DFT results

| crystal | space group | functional | energy of formation [eV per atom] |
|---|---|---|---|
| SrPt3As | P4mm | r²SCAN | -0.78 |
| Ca2ZnWN4 | P21/m | r²SCAN | -1.01 |
| TlInSiTe4 | I-4 | r²SCAN | -0.30 |
| TlTaCl6 | R-3 | r2SCAN+rVV10 | -1.59 |
| LaAgSn2 | P4/mmm | r²SCAN | -0.47 |
| AgBiCdSe3 | P3m1 | r2SCAN+rVV10 | -0.43 |
| ZrSn2O6 | Cmmm | r²SCAN | -2.47 |
| CsInTiCl6 | F-43m | rev-vdW-DF2 | -1.66 |